First-principles data

Compound & Symmetry & System & Functional & Result \\
\hline
GaMoSc$_{2}$ & Fm-3m & - & r²SCAN & bulk modulus 107 GPa \\
SbC2N2F5 & Cmcm & - & r²SCAN+rVV10 & density 2.83 g/cm³; energy above competing phases 334 meV/atom; cohesive energy 4.42 eV/atom \\
CaVO2 & R-3m & - & HSE & computed least direct gap 3.33 eV \\
BaHfLaO$_{6}$Y & P2$_{1}$ & - & r²SCAN & bulk modulus 150 GPa \\
FeH$_{6}$Sr$_{2}$ & Fm-3m & - & r²SCAN & shear modulus 37 GPa; Young's modulus 92 GPa \\
BiInNbTe$_{5}$ & P2$_{1}$/m & - & r²SCAN+rVV10 & formation energy -0.38 eV/atom \\
FeMgMo$_{2}$O$_{8}$ & P2 & double counting: following, bands: pbesol, kelvin: 600 & PBEsol+DMFT at 600 K & magnetic ions' share of the states at the poorer edge of the gap by DMFT, taken as 0 if there is no gap or a wide band sets it 3 % \\
BiO$_{6}$Ti$_{2}$ & C2/c & - & r²SCAN+rVV10 & density 6.33 g/cm³; energy above competing phases 32 meV/atom; cohesive energy 5.90 eV/atom \\
Mn2MoO6 & C2/c & - & r²SCAN+U & density 4.54 g/cm³; energy above competing phases 76 meV/atom \\
BeBi$_{2}$Sn & P3m1 & - & r²SCAN+rVV10 & volume 28.6 Å³/atom \\
Al$_{2}$Ba$_{2}$N$_{4}$Sr & C2/c & - & r²SCAN & volume 16.5 Å³/atom \\
CoSi$_{2}$Sn & P-3m1 & - & r²SCAN & magnetic moment 0.00 μB/atom \\
B$_{12}$S$_{12}$Se$_{6}$ & R-3 & - & r²SCAN+rVV10 & volume 18.8 Å³/atom \\
Co2ZrO4 & I41/a & - & r²SCAN & bulk modulus 200 GPa \\
Al$_{8}$Fe$_{2}$Mn$_{2}$Y & Fmmm & double counting: fixed, bands: pbesol, kelvin: 600 & PBEsol+DMFT at 600 K with a fixed double counting & magnetic ions' share of the states at the poorer edge of the gap by DMFT, taken as 0 if there is no gap or a wide band sets it 0.00 % \\
Mn$_{2}$Pd$_{3}$Zr & P-3m1 & - & r²SCAN & largest atomic moment 4.21 μB; magnetisation 0.35 T; size of the spin polarisation at Fermi level 71 %; lead of parallel spins over the best other order -126 meV per magnetic atom \\